DFT (r2SCAN) run on MnCo4Ni4, (100) film, about 11 Å thick (on the ordered crystal's own axes), with Pd for the outermost Ni finished: work function Φ = 4.51 eV
r²SCAN+SOC run on W3Rh5 (space group Amm2), neutral tungsten-site vacancy (site 2 of 3), 32-atom supercell finished: D(E) averaged from about 0.4 eV below to about 0.4 eV above E_F = 0.711 states/eV per atom
r²SCAN+rVV10 run on RuRh2Co2Al5(010) surface (space group Cm), 4.1 Å thick film finished: work function Φ = 4.74 eV
SevenNet-0 (machine-learned potential) run on MnCo2Ge (space group I4/mmm) finished: volume = 11.8 Å3/atom
DFT-PBEsol run on TiGeO4, slab model of the (100) surface, around 9 Å in thickness, indices relative to the ordered structure's axes finished: CBM depth below vacuum = 4.51 eV
r²SCAN+rVV10 run on Cu2Cr3SbSe8 (space group R-3m), neutral selenium-site vacancy (next to 3 Cr and 1 Cu), 28-atom cell, μ_i = μ_i(pure element) (remark: doubtful: it includes the strain energy of another functional's geometry) finished: defect formation enthalpy ΔH_f = 2.62 eV
PET-MAD-S 1.6 (machine-learned potential) run on Ta2WTiC4 (space group I-4m2) finished: bulk modulus K = 269 GPa
DFT (r2SCAN) run on Ga3Al2N2P3 (space group I-4m2), neutral lithium interstitial, 50-atom cell, μ_i = μ_i(pure element) finished: defect formation enthalpy ΔH_f = -0.31 eV
MACE-MPA-0 (machine-learned potential) run on Mg4CdHgZn2Se8 (space group Pm) finished: ΔH_f = -0.90 eV per atom
hybrid DFT (HSE06) run on Hf2NiCu3Ga2 (space group P3m1), (11-20) surface, 6.2 Å film (remark: doubtful: it includes the strain energy of another functional's geometry) finished: E_surf = 1.89 J m⁻²
DFT-PBEsol run on Zn2SeS (space group R3m) finished: calculated VBM–CBM gap = 1.41 eV
DFT (r2SCAN) run on Cu3AsS4 (space group Pmn2_1), phosphorus-on-sulfur substitution (site 2 of 3), 1-in-16 replacement finished: ΔE_sub = 0.91 eV
hybrid DFT (HSE06) run on ScTiO (space group P4/nmm), neutral oxygen self-interstitial, 24-atom cell, μ_i = μ_i(pure element) (remark: doubtful: it includes the strain energy of another functional's geometry) finished: defect formation enthalpy ΔH_f = -5.73 eV
DFT (r2SCAN) run on hexagonal perovskite RbCoCl3 (space group P63/mmc) finished: volume = 25.4 Å3/atom
optPBE-vdW run on TaSnPt2Se8 (space group Pm), sheet, 1 layer finished: cleavage energy = 0.32 J m⁻²
vdW-DF3-opt2 run on palladium silicide(111) surface (space group Fm-3m), 13.1 Å thick film finished: D(E) averaged from about 0.2 eV below to about 0.2 eV above E_F = 0.430 states/eV per atom
hybrid DFT (HSE06) run on ZrVGe (space group I4/mmm), (001) surface, 21.6 Å film finished: work function Φ = 2.93 eV
HISS run on Nb2TiMoC4(100) surface (space group I-4m2), 6.6 Å thick film finished: D(E) averaged from about 0.2 eV below to about 0.2 eV above E_F = 0.353 states/eV per atom
AM05 run on MgCdSTe(11-20) surface (space group R3m), 8.6 Å thick film finished: E_vac − E_VBM = 5.37 eV
hybrid DFT (HSE06) run on Bi3SbTe6 (space group P2_1/m), zirconium-on-bismuth substitution (site 2 of 3), 1-in-12 replacement (remark: doubtful: it includes the strain energy of another functional's geometry) finished: ΔE_sub = -1.66 eV
rev-vdW-DF2 run on Ba2SnBi2 (space group P4/mbm), neutral hydrogen interstitial, 30-atom cell, μ_i = μ_i(pure element) (remark: doubtful: it includes the strain energy of another functional's geometry) finished: defect formation enthalpy ΔH_f = 0.21 eV
N12 run on L11 PtCu (space group R-3m), Mo substituting for Pt, 1 in 16 finished: D(E) averaged from about 0.4 eV below to about 0.4 eV above E_F = 0.541 states/eV per atom
DFT-PBEsol run on Ta11W (space group Cmmm) finished: volume = 17.5 Å3/atom
DFT (r2SCAN) run on Sr2Pt3NiAl4 (space group C222) finished: a-axis length = 6.167 Å, length of lattice vector b = 6.184 Å, lattice parameter c = 10.13 Å
DFT-PBEsol run on SrCa2PdAl3Ge2 (space group Amm2) finished: bulk modulus K = 67 GPa
DFT (r2SCAN) run on CSi7(100) surface (space group C2/m), 11.2 Å thick film finished: E_surf = -0.31 J m⁻²
HSEsol run on Au7Al3 (space group P6_3mc) finished: D(E) averaged from about 0.4 eV below to about 0.4 eV above E_F = 0.231 states/eV per atom
hybrid DFT (HSE06) run on Li4CuCl5 (space group R3m), neutral chlorine-site vacancy (site 4 of 5), 40-atom supercell finished: calculated energy gap between occupied and unoccupied states = 1.146 eV, total spin magnetic moment of the cell = 1 Bohr magnetons, largest local magnetic moment (spin contribution) = 0.040 Bohr magnetons
r²SCAN+rVV10 run on PtCoO2 (space group R-3m) finished: D(E) averaged from about 0.4 eV below to about 0.4 eV above E_F = 0.148 states/eV per atom
DFT-PBEsol run on BaSr3Ti4O12 (space group P4/mmm), calcium-on-strontium substitution (site 1 of 2), 1-in-6 replacement finished: ΔE_sub = 0.40 eV
DFT-PBEsol run on K4InBrCl4 (space group Cm) (remark: doubtful) finished: CBM effective mass = 0.62 m_0
DFT (r2SCAN) run on RbCd4P2As (space group R-3m) finished: ΔH_f = -0.31 eV per atom